transition-state theory on optB88-vdW//r2SCAN+rVV10 (no better than guessing on published processes) predicts that the initial uptake of bis(ethylcyclopentadienyl)ruthenium after the inhibitor acetylacetone (enol) (100 Pa; a full layer wherever it stays) on bare Ru(0001) vs. methylated a-SiO<sub>2</sub> as a SiOCH model (2.8 nm⁻² Si-CH<sub>3</sub>, 1.4 nm⁻² OH) (gas-phase precursor at a pressure of 10 Pa) (remark: r2SCAN+rVV10 missed its lab check on sticking probabilities; first steps on ideal surfaces, not a film's selectivity; one patch of a glass that a learned potential made; the limits are for a further step that takes 1 s or no time; the slab may have a lower form; this approach missed its lab check on selectivity; uptake on Ru(0001) is rough; uptake on SiOCH may be too high) has a lower limit of log10 of the uptake-rate ratio Ru(0001)/SiOCH at 150 °C of 11.6 and an upper bound on log10 of the uptake-rate ratio, Ru(0001) to SiOCH, at 150 °C of 15.3.